When SiF4 adsorbed on bare β-Si3N4(0001) (coverage 0.67 per nm², reacted: split into SiF3 (on N and Si) and F (on Si), 1 Si-F bond opened) is calculated with rev-vdW-DF2//r2SCAN+rVV10 (remark: not checked against measurements; the surface is metastable, as it has a lower form; other products may be lower), the energy of reactive adsorption from the gas phase, negative for exothermic adsorption is -3.60 eV.
We ran RPBE-D3//r2SCAN+rVV10 on Zr(NMe2)4 adsorbed on Si0.5Ge0.5(100)-(2×1), with one Cl on each dimer atom (coverage 0.82 per nm², reacted: split into ZrC6H18N3Cl (with Cl from the surface, unbound) and C2H6N (on Si), 1 Zr-N bond opened) (remark: not checked against measurements; one random arrangement of the alloy; other products may be lower) and found that its energy of reactive adsorption from the gas phase, negative for exothermic adsorption is -1.46 eV.
When adsorbed GeH4 on rutile TiO2(110) after fluorination to 5.2 terminal plus 5.2 bridging F per nm² (coverage 0.87 per nm², reacted: split into GeH2F2 (with F2 from the surface, unbound) and H2 (unbound), 2 Ge-H bonds opened and 1 H-H bond formed) is calculated with r2SCAN+rVV10 (remark: not checked against measurements; electrons probably enter the slab's conduction band, so it's sensitive to the cell and method; depends on the slab's thickness; the surface is metastable, as it has a lower form; other products may be lower), the energy of reactive adsorption from the gas phase, negative for exothermic adsorption is -1.01 eV.
When SiMe4 adsorbed on fluorinated bixbyite In2O3(111), with 3.4 bridging F per nm² (coverage 0.56 per nm², reacted: split into SiC3H9 (on O) and CH3 (on O), 1 Si-C bond opened) is calculated with rev-vdW-DF2//r2SCAN+rVV10 (remark: not checked against measurements; electrons probably enter the slab's conduction band, so it's sensitive to the cell and method; other products may be lower), the energy of reactive adsorption from the gas phase, negative for exothermic adsorption is -0.64 eV.
We ran HSE06-D3//r2SCAN+rVV10 on Si2Cl6 at the clean hexagonal La2O3(0001) surface (coverage 0.83 per nm², reacted: split into Si2Cl4 (on La and O) and 2 × Cl (on La), 2 Si-Cl bonds opened) (remark: not checked against measurements; other products may be lower) and found that its energy of reactive adsorption from the gas phase, negative for exothermic adsorption is -5.32 eV.
When SiH2Cl2/a-Ta2O5 with 4.7 surface OH groups per nm² (coverage 0.79 per nm², reacted: split into SiH2Cl (on O) and Cl (on Ta), 1 Si-Cl bond opened) is calculated with r2SCAN+rVV10 (remark: not checked against measurements; one small patch, and a learned potential made the glass; the surface is metastable, as it has a lower form; other products may be lower), the energy of reactive adsorption from the gas phase, negative for exothermic adsorption is -1.83 eV.
When PH3 adsorbed on clean tetragonal W2N(001) (β-Mo2N type) (coverage 0.68 per nm², reacted: split into P (on W) and 3 × H (on W), 3 P-H bonds opened) is calculated with r2SCAN+rVV10 (remark: this method missed its lab check; the surface is metastable, as it has a lower form; other products may be lower), the energy of reactive adsorption from the gas phase, negative for exothermic adsorption is -3.93 eV.
We ran rev-vdW-DF2//r2SCAN+rVV10 on MeOH adsorbed on bare amorphous Al2O3 (coverage 0.90 per nm², reacted: split into CH3O (on Al) and H (on O), 1 O-H bond opened) (remark: not checked against measurements; one small patch, and a learned potential made the glass; other products may be lower) and found that its energy of reactive adsorption from the gas phase, negative for exothermic adsorption is -2.05 eV.
We ran r2SCAN+rVV10 on O3 on GaN(10-10) with every top Ga capped by one NH2 and every top N capped by one H (coverage 1.01 per nm², reacted: split into NOH2 (with NH2 from the surface, unbound) and O2 (on Ga), 1 O-O bond opened) (remark: not checked against measurements; other products may be lower) and found that its energy of reactive adsorption from the gas phase, negative for exothermic adsorption is -1.66 eV.
We ran r2SCAN+rVV10 on Sn(NMe2)4 adsorbed on aminated monoclinic HfO2(001), with 3.8 bridging NH2 and 3.8 bridging OH per nm² (coverage 0.95 per nm², reacted: SnC8H25N4 (with H from the surface, on Hf and N)) (remark: not checked against measurements; the surface is metastable, as it has a lower form; other products may be lower) and found that its energy of reactive adsorption from the gas phase, negative for exothermic adsorption is -1.55 eV.
When O2 adsorbed on the clean Re(0001) surface (coverage 0.95 per nm², reacted: split into 2 × O (on Re), 1 O-O bond opened) is calculated with rev-vdW-DF2 (remark: the same calculation in r2SCAN+rVV10 missed its lab check; other products may be lower), the energy of reactive adsorption from the gas phase, negative for exothermic adsorption is -7.40 eV.
We ran HSE06-D3//r2SCAN+rVV10 on InMe3 adsorbed on bare Si(111), with adatoms and rest atoms (2×2) (coverage 0.65 per nm², reacted: split into InCH3 (on Si) and 2 × CH3 (on Si), 2 In-C bonds opened) (remark: the same calculation in r2SCAN+rVV10 missed its lab check; other products may be lower) and found that its energy of reactive adsorption from the gas phase, negative for exothermic adsorption is -4.69 eV.
When O2 adsorbed on zinc-blende ZnS(110), with one H2S for each top Zn, a third of them split into SH and H (coverage 0.82 per nm², reacted: split into OH2 (with H2 from the surface, on Zn) and O (on S), 1 O-O bond opened) is calculated with ωB97M-V//r2SCAN+rVV10 (remark: not checked against measurements; other products may be lower), the energy of reactive adsorption from the gas phase, negative for exothermic adsorption is -2.83 eV.
We ran r2SCAN+rVV10 on adsorbed MoO2Cl2 on clean IrO2(110) (coverage 0.83 per nm², reacted: split into MoO2Cl (on Ir and O) and Cl (on Ir), 1 Mo-Cl bond opened) (remark: this method missed its lab check; the thin slab distorts; other products may be lower) and found that its energy of reactive adsorption from the gas phase, negative for exothermic adsorption is -3.97 eV.
When WCl5 adsorbed on hydroxylated wurtzite ZnO(0001), with 5.6 bridging OH per nm² (coverage 0.92 per nm², reacted: WOCl5 (with O from the surface, on Zn)) is calculated with rev-vdW-DF2//r2SCAN+rVV10 (remark: not checked against measurements; the slab has an unscreened polarization field; other products may be lower), the energy of reactive adsorption from the gas phase, negative for exothermic adsorption is -4.19 eV.
We ran r2SCAN+rVV10 on EtSH adsorbed on bare 4H-SiC(11-20) (coverage 0.93 per nm², reacted: split into C2H5S (on Si) and H (on C), 1 S-H bond opened) (remark: this method missed its lab check; other products may be lower) and found that its energy of reactive adsorption from the gas phase, negative for exothermic adsorption is -3.20 eV.